First-principles data

compound & case & theory & remark & result \\
\hline
reaction H$_{2}$O* → OH* + H* on Rh(211) precovered with 1.7 hfac per nm² & 1.78 nm² cell, hfac: hexafluoroacetylacetonate & optB88-vdW//rev-vdW-DF2 & the same calculation in rev-vdW-DF2 missed its lab check on clean surfaces' barriers; the layer rearranges into a lower form than its reference; the layer has a lower arrangement that the search missed; counts from the reactant's rearranged layer; the search may have missed a lower arrangement of the layer & forward activation barrier from the adsorbed reactant 1.13 eV \\
reaction Ru(Me-amd)2(CO)2* → Ru(Me-amd)(CO)2* + Me-amd* on Ru(0001) precovered with 5.0 O per nm² & 1.59 nm² cell, Me-amd: N,N'-dimethylacetamidinate & r2SCAN+rVV10//rev-vdW-DF2 & the same calculation in rev-vdW-DF2 missed its lab check on clean surfaces' barriers & forward activation barrier from the adsorbed reactant 0.52 eV; saddle-point energy with respect to the gaseous reactant -4.03 eV \\